Cs2NbCl2F4 in C2/m by r2SCAN+rVV10 -> ΔH<sub>f</sub> -2.9 eV per atom
HfFeRhSn in F-43m, No. 216 by r2SCAN -> ΔH<sub>f</sub> -0.5 eV per atom
ordered Cd<sub>0.5</sub>Zn<sub>0.5</sub>O in R3m, No. 160 by r2SCAN -> ΔH<sub>f</sub> -1.3 eV per atom
Sr2AlUS6 in P21/c by r2SCAN -> ΔH<sub>f</sub> -1.9 eV per atom
ScTi<sub>2</sub>TaC<sub>4</sub> in I4/mmm, No. 139 by r2SCAN -> ΔH<sub>f</sub> -0.9 eV per atom
CoIn2Se4 in I-4 by r2SCAN+rVV10 -> ΔH<sub>f</sub> -0.6 eV per atom
ordered Rb<sub>0.5</sub>Li<sub>1.5</sub>NpS<sub>3</sub> in C2/m, No. 12 by r2SCAN+rVV10 -> ΔH<sub>f</sub> -1.6 eV per atom
ZrCuGaGe in P4/nmm, No. 129 by r2SCAN -> ΔH<sub>f</sub> -0.5 eV per atom